compound	symmetry	functional	WGP ER (λ = 193 nm) [dB]	wire-grid transmission for the passed polarisation at 193 nm [%]
monoclinic BMnO₃	C2/c, #15	Meep, on r2SCAN with the gap of HSE06	26.9	32